| Compound | Space group | System | Theory | Remark | Surface formation energy [J m-2] |
|---|---|---|---|---|---|
| triclinic PtMg$_{5}$Ca$_{18}$O$_{24}$(001) | P$\bar{1}$ | - | r²SCAN | - | 1.20 |
| BiCu2SbS4 | Pmn21 | (103) surface | r2SCAN+rVV10 | - | 0.49 |
| triclinic Zn$_{8}$Mg$_{3}$TlTe$_{12}$(1$\bar{1}$0) | P1 | - | r²SCAN | - | 0.26 |
| monoclinic AlPtPd$_{2}$Fe$_{2}$(100) | P2/m | - | r²SCAN | - | 1.81 |
| orthorhombic CdTb$_{2}$S$_{4}$(121) | Pnma | - | r²SCAN | - | 0.72 |
| monoclinic Ba$_{5}$Ge$_{2}$N$_{6}$(001) | C2/m | - | r2SCAN+rVV10 | perhaps lowered by a distortion | 0.69 |
| Gd8MnGa7O24 | P21/c | (011) surface | r²SCAN | - | 1.47 |
| Tl5Te3 | I4/mcm | (110) surface | r2SCAN+rVV10 | - | 0.37 |
| cubic ThBeO$_{3}$(210) | Pm$\bar{3}$m | - | r²SCAN | - | 0.56 |
| tetragonal MoZr$_{4}$Ge$_{3}$(100) | I4/mcm | - | LDA | - | 2.25 |
| trigonal Ba$_{23}$HgSb$_{8}$B$_{8}$O$_{24}$(01$\bar{1}$1) | P3m1 | - | r²SCAN | may be polar | 0.64 |
| cubic Zn$_{3}$Ni$_{20}$B$_{6}$(311) | Fm$\bar{3}$m | NSP calculation | r²SCAN | - | 2.54 |
| orthorhombic lanthanum gallate(112) | - | - | r²SCAN | - | 1.24 |
| orthorhombic Al$_{2}$InScO$_{6}$(100) | Pmc2$_{1}$ | - | r²SCAN | - | 1.65 |
| LaNdS2 | R-3m | (10-14) surface | r²SCAN | - | 0.63 |
| monoclinic CoFeB$_{8}$(111) | P2/m | - | r²SCAN | - | 2.14 |
| tetragonal Ga$_{2}$CoMg$_{2}$(110) | I4/mmm | - | r²SCAN | - | 0.85 |
| monoclinic Al$_{5}$LiSb$_{4}$Te$_{2}$(201) | C2 | - | r2SCAN+rVV10 | - | 0.67 |
| tetragonal SnBeAg$_{2}$S$_{4}$(101) | I$\bar{4}$ | - | r²SCAN | - | 0.43 |
| monoclinic Ag$_{2}$BaSiSe$_{3}$S(010) | Cm | - | r2SCAN+rVV10 | - | 0.63 |
| orthorhombic Sb$_{2}$TeSe$_{2}$(101) | Pnma | - | r2SCAN+rVV10 | - | 0.29 |
| orthorhombic Ni$_{2}$VTa$_{3}$(111) | Fmm2 | - | r²SCAN | - | 2.76 |
| orthorhombic ZrCa$_{2}$O$_{4}$(001) | Pmc2$_{1}$ | - | r²SCAN | - | 1.23 |
| hexagonal PdCa$_{2}$(0001) | P$\bar{6}$2m | - | r²SCAN | - | 0.60 |